Calculated properties

We ran r²SCAN ΔSCF on r²SCAN+rVV10 geometries on a Cl atom (in ClF2; bonded to 2 F, and to O of the surface) of reacted ClF3 (split into ClF2 (on O) and F (on Ti)) on bare anatase TiO2(101) (coverage 0.86 per nm²) (remark: its lab check passed, but had no case like this; other products may be lower; less sure, as electrons probably drifted into a level that the hole pulls down) and found that its core-level Cl 2p3/2 binding energy (from the vacuum level of the adsorbate-free surface, calibrated to one measured line) is 209.66 eV.

We ran PBEsol ΔSCF on r²SCAN+rVV10 geometries on a Cl atom (bonded to Nb, and to Hf of the surface) of intact adsorbed NbCl5 on am-HfO2 with a surface OH concentration of 6.7 per nm² (coverage 0.84 × 10¹⁴ cm⁻²) (remark: its lab check passed, but had no case like this; one small patch, and a learned potential made the glass; a bond of the surface opens) and found that its core-level Cl 2p3/2 binding energy (from the vacuum level of the adsorbate-free surface, calibrated to one measured line) is 203.17 eV.

When a Cl atom (in Cl3HOV; bonded to V; accepting 2 H bonds from O) of the adsorbed product of the step O-H* + VOCl3 → O-VCl3(OH)* on (101) face of alpha-cristobalite SiO2 carrying 4.9 hydroxyls per square nanometre as single silanols (coverage 0.61 × 10¹⁴ cm⁻²) is calculated with r²SCAN ΔSCF on r²SCAN+rVV10 geometries (remark: its lab check passed, but had no case like this; the product may have lower forms), the core-level Cl 2p3/2 binding energy (from the vacuum level of the adsorbate-free surface, calibrated to one measured line) is 203.84 eV.

When a Cl atom (bonded to Si of the surface) of reacted SiHCl3 (split into Cl2HSi (on N and Si) and Cl (on Si)) on clean β-Si3N4(0001) surface (coverage 0.67 × 10¹⁴ cm⁻²) is calculated with PBEsol ΔSCF on r²SCAN+rVV10 geometries (remark: its lab check passed, but had no case like this; the surface is metastable, as it has a lower form; other products may be lower), the core-level Cl 2p3/2 binding energy (from the vacuum level of the adsorbate-free surface, calibrated to one measured line) is 205.07 eV.

When a Cl atom (in BCl2; bonded to B, and to Al of the surface) of the adsorbed product of the step BCl3 → BCl2* + Cl* on bare α-Al2O3(0001) (coverage 0.73 per nm²) is calculated with r²SCAN ΔSCF on r²SCAN+rVV10 geometries (remark: its lab check passed, but had no case like this; the product may have lower forms), the core-level Cl 2p3/2 binding energy (from the vacuum level of the adsorbate-free surface, calibrated to one measured line) is 207.00 eV.

When a Cl atom (bonded to Si of the surface) of reacted BCl3 (split into BCl2F (with F from the slab, with no bond to the surface) and Cl (on Si)) on (111) face of silicon whose topmost atoms each carry a single fluorine atom (coverage 0.87 × 10¹⁴ cm⁻²) is calculated with HSE06 ΔSCF on r²SCAN+rVV10 geometries (remark: its lab check passed, but had no case like this; an idealized termination; other products may be lower), the core-level Cl 2p3/2 binding energy (from the vacuum level of the adsorbate-free surface, calibrated to one measured line) is 205.35 eV.

We ran r²SCAN ΔSCF on r²SCAN+rVV10 geometries on a Cl atom (bonded to Zr of the surface; accepting an H bond from O) of reacted SiMe3Cl (split into C3H9Si (on O) and Cl (on Zr)) on hydroxylated m-ZrO2(001) slab with 7.5 bridge-bonded OH per nm² of surface (coverage 0.93 × 10¹⁴ cm⁻²) (remark: its lab check passed, but had no case like this; other products may be lower) and found that its core-level Cl 2p3/2 binding energy (from the vacuum level of the adsorbate-free surface, calibrated to one measured line) is 202.63 eV.